We ran DFT-PBEsol on the band of the antisymmetric C-H stretch of CH3 bonded to N (the lower in wavenumber of 2 such; 4 modes per cell) at the reacting site before the step N-Hf(NH2)(NMe2)2* + NH3 → N-Hf(NH2)2(NMe2)* + HNMe2 (earlier: Hf(NMe2)4 binds at N-H and loses NMe2 as HNMe2, then NH3 replaces the grafted group's NMe2 with NH2, releasing HNMe2) on β-Si3N4(0001) with 6.0 NH2 and 6.0 NH per nm² (1.5 nm² cell) and found that its average bond length for the stretching mode is 1.115 Å.
We ran DFT-PBEsol on the band of the O-H stretch of hydrogen-bonded OH bonded to two Al (the lower in wavenumber of 2 such; one mode per cell) at the reacting site after the step O-H* + SiPh(OMe)3 → O-SiPh(OMe)2* + MeOH on (0001)-oriented α-Al$_{2}$O$_{3}$ with a hydroxylated surface (15.3 bridging OH sites/nm²) (1.4 nm² cell) (remark: not checked against measurements; the product may have lower forms; rough, from few k-points) and found that its infrared intensity per cell, sum of the two in-plane polarizations is 310 km/mol.
When the etch step *Ru + *F → RuF(g) (the Ru is an adatom, and takes F from the terrace) on Ru(10-10) with 1.1×10¹⁴ F/cm² on its terrace (0.92 nm² cell) is calculated with rev-vdW-DF2//r2SCAN+rVV10 (remark: not checked against measurements; its electronic state is in doubt; r2SCAN+rVV10's magnetism here may be an artefact; the open-shell product is less sure), the ΔE$_{rxn}$ including desorption of the products is 6.27 eV, the E$_{des}$ of the gaseous product is 6.13 eV and the energy cost of releasing the gaseous product from its lowest adsorbed form found is 6.65 eV.
We ran DFT-HSE06 on a S–La defect pair ($\mathrm{S_{O}}$–$\mathrm{La_{Hf}}$) in m-hafnium oxide (charge 0, spin 1/2, on the O site with 3 Hf at a mean 2.08 Å, about C1 symmetry, nucleus: Hf with 6 O at 2.04 to 2.24 Å and 1 S at 2.45 Å, 2.45 Å from the atom with the most spin) (remark: this charge is never the stable one; the isotropic part lacks core polarization) and found that its ¹⁷⁷Hf principal hyperfine coupling constant (smallest in magnitude) is 2.50 MHz, its ¹⁷⁷Hf A-tensor eigenvalue of intermediate magnitude is 3.23 MHz and its ¹⁷⁷Hf principal hyperfine coupling constant (largest in magnitude) is 10.8 MHz.
We ran DFT-HSE06 on a Zn–Hf defect pair ($\mathrm{Zn_{Al}}$–$\mathrm{Hf_{Al}}$) in aluminum nitride (charge -1, spin 1/2, about Cs symmetry, nucleus: N with 3 Al at 1.87 to 1.89 Å and 1 Hf at 2.13 Å, 2.13 Å from the atom with the most spin) (remark: rough, as it's sensitive to the k-mesh) and found that its a$_{iso}$(¹⁴N) is 5.81 MHz and its dipolar hyperfine coupling T of ¹⁴N (A∥ = A$_{iso}$ + 2T) is 1.30 MHz.
When a Zn atom (bonded to 5 O at 1.95 to 2.22 Å) in amorphous Ga-Zn-O with Ga:Zn = 1:1 (defect-free, quenched sample 3) is calculated with DFT-r2SCAN (remark: such values missed their lab check; a learned potential made the glass), the ⁶⁷Zn C_Q is -14.6 MHz and the asymmetry parameter of the nuclear quadrupole interaction is 0.34.
When a loss peak (mostly the O-H stretch of OH bonded to three La) in the infrared difference spectrum (after less before, reacting groups only, field normal to the surface, 20 cm-1 line width) of the step O-H* + MoO2Cl2 → O-MoO2Cl* + HCl on hydroxyl-terminated hexagonal La$_{2}$O$_{3}$(0001) with a surface OH density of 10.0 nm⁻² (1.2 nm² cell) is calculated with r2SCAN+rVV10 (remark: not checked against measurements; one of several forms of this termination; the product may have lower forms), the infrared (IR) absorption intensity lost per simulation cell, as for one line of the same height is 9.4 km/mol.
When a Zn atom (bonded to 4 O at 1.94 to 2.05 Å) (the higher in coupling of 2 such) in amorphous In-Zn oxide (In:Zn = 1:3) (defect-free, quenched sample 5) is calculated with HSE06 on r2SCAN geometries (remark: such values missed their lab check; a learned potential made the glass), the ⁶⁷Zn C_Q is 15.5 MHz.
We ran DD-PBE0 on HSE06 geometries on a vacancy–N defect pair ($\mathrm{V_{Ga}}$–$\mathrm{N_{P}}$) in gallium phosphide (charge -1, spin 1, about C3v symmetry, nucleus: Ga with 4 P at 2.36 to 2.39 Å, 2.36 Å from the atom with the most spin, mean of 6 alike) (remark: the isotropic part lacks core polarization) and found that its ⁶⁹Ga isotropic hyperfine coupling is -5.32 MHz and its Ga-69 dipolar hyperfine constant A$_{dip}$ (A∥ = A$_{iso}$ + 2A_dip) is 3.20 MHz.
When an O atom (bonded to 3 Hf at 1.99 to 2.14 Å; 2.2 Å from the defect's centre; 5.0 Å into the amorphous HfO2 from the other interface) at interstitial H (charge -1; 5.2 Å into the amorphous HfO2 from the interface) in a stack of non-crystalline HfO$_{2}$ layer over a non-crystalline SiO$_{2}$ underlayer is calculated with HSE06 ΔSCF (remark: atoms' shifts narrowly missed their lab check; one small model of the interface; includes a wider rearrangement of the stack), the O 1s core-electron binding energy shift (ΔCEBE), zeroed at the interior average of the amorphous HfO$_{2}$ film without the defect is -0.40 eV.
When the reaction of Rh(CH$_{2}$CHCH$_{2}$)(CO)$_{2}$ with HBr to form RhBr(CO)$_{2}$ and CH$_{3}$CHCH$_{2}$ in the gas phase is calculated with CCSD(T)//ωB97X-D3(BJ) (remark: the same calculation in ωB97M-V missed its lab check on transition metals' reaction enthalpies), the enthalpy of reaction at 298 K is 18.6 kJ mol⁻¹.
We ran r2SCAN ΔSCF on r2SCAN+rVV10 geometries on a C atom (bonded to 2 H and 2 C) of intact adsorbed EtCOOH on pristine p(2×2)-reconstructed Ge(100) with buckled dimers (coverage 0.78 per nm²) (remark: not checked against measurements; less sure, as electrons probably drifted into a level that the hole pulls down) and found that its core-level C 1s binding-energy shift (relative to C bonded to 2 H and 2 C in gaseous EtCOOH) is -0.51 eV and its final-state (screening) part of the C 1s shift (relative to C bonded to 2 H and 2 C in gaseous EtCOOH) is -1.58 eV.